Calculated properties

According to r2SCAN, TiVC (space group R-3m) has a crystallographic density D<sub>x</sub> of 5.15 g/cm^3, an energy relative to competing phases of 94 meV atom⁻¹, an E<sub>coh</sub> of 6.26 eV atom⁻¹ and a Fermi-level density of states of 0.57 per eV per atom.

According to r2SCAN+rVV10, CsBe<sub>3</sub>Si<sub>5</sub>P<sub>9</sub> (space group P222<sub>1</sub>) has a crystallographic density D<sub>x</sub> of 2.87 g/cm^3, an energy relative to competing phases of 55 meV atom⁻¹, an E<sub>coh</sub> of 4.20 eV atom⁻¹ and a Fermi-level density of states of 0.11 per eV per atom.